DFT results

tantalum pentoxide (Ta₂O₅) (Pmmn, orthorhombic), under biaxial strain of -2% in the (001) plane by DFT-r2SCAN (remark: without LO-TO splitting) -> highest optical phonon frequency at Γ 1065 cm-1
HfS₂Se₂Zr (Cm, monoclinic), under uniaxial strain of +2% in the [010] direction by PET-MAD-S 1.6+D3(BJ) (machine-learned potential) (remark: without LO-TO splitting) -> highest optical phonon frequency at Γ 297 cm-1
Ag2NaTa3O9 (P-3m1) by DFT-PBEsol (remark: without LO-TO splitting) -> highest optical phonon frequency at Γ 934 cm-1
Br₆ScSnTl (P312, trigonal), under uniaxial strain of -0.75% in the [11̄00] direction by DFT-r2SCAN (remark: without LO-TO splitting) -> highest optical phonon frequency at Γ 227 cm-1